Calculated properties

r2SCAN+rVV10 gives HCl(ads) on bare monoclinic-phase ZrO₂(1̄11) (coverage 0.75 per nm², reacted: split into Cl (on Zr) and H (on O), 1 Cl-H bond opened) a length of the shortest adsorbate-to-surface Cl-Zr bond of 2.59 Å and a length of the shortest adsorbate-to-surface H-O bond of 0.96 Å.